compound & space group & case & functional & remark & result \\
\hline
Zn$_{2}$MgS$_{3}$ & Imm2, orthorhombic & (010) face, film thickness 17.4 Å & sX-LDA & - & electron affinity χ 3.83 eV \\
Sn$_{2}$NbS$_{6}$ & - & neutral S$_{\mathrm{Sn}}$ in a sheet, 27-site supercell & vdW-DF3-opt1 & doubtful & WF 5.74 eV \\
ordered InAs$_{0.875}$Sb$_{0.125}$ & I$\bar{4}$2m, tetragonal & Sn$_{\mathrm{In}}$ (next to 3 As and 1 Sb), substituted fraction x = 1/16 & r²SCAN & - & calculated ε(lowest unoccupied) − ε(highest occupied) 0.000 eV \\
MnZnCa$_{3}$O$_{6}$ & R$\bar{3}$c, rhombohedral & Ga$_{\mathrm{Zn}}$, substituted fraction x = 1/4 & r2SCAN+rVV10 & not the ground state; doubtful: the run may have ended in a false, metastable or unconverged electronic or spin state & total spin magnetic moment of the cell 11 Bohr magnetons; maximum local spin moment 2.446 Bohr magnetons \\
InPt$_{5}$Ge & P4/mmm, tetragonal & Ir$_{\mathrm{Pt}}$ (12-fold site), substituted fraction x = 1/20 & GGA-PBEsol & - & substitution energy E$_{sub}$ 1.20 eV \\
beta-tungsten diphosphide & - & - & TM & - & density of states N(E) averaged over approximately E$_{F}$ ± 0.4 eV 0.182 states/eV per atom \\
Mo$_{9}$Nb$_{3}$S$_{6}$AsSe$_{17}$ & P31m, trigonal & - & OFR2 & - & density of states N(E) averaged over approximately E$_{F}$ ± 0.4 eV 0.340 states/eV per atom \\
Nb$_{5}$Te$_{4}$ & I4/m, tetragonal & Al$_{\mathrm{Nb}}$ (7-fold site), dopant: Al, 10% & r²SCAN & - & density of states N(E) averaged over approximately E$_{F}$ ± 0.4 eV 0.417 states/eV per atom \\